crystal, case, theory, remark, transition-state Bader charge of the reacting germanium atom [e]
α-cristobalite SiO2(101) at a hydroxyl coverage of 4.9 nm⁻² (one OH per silanol Si), "reaction O-Ge(OEt)3* + H2O → O-Ge(OH)(OEt)2* + EtOH (co-reactant's ligand exchange; following O-H* + Ge(OEt)4 → O-Ge(OEt)3* + EtOH; the grafted Ge is bonded to one O of the surface), 1.63 nm² cell", r2SCAN+rVV10, charges from the smooth valence density, 2.51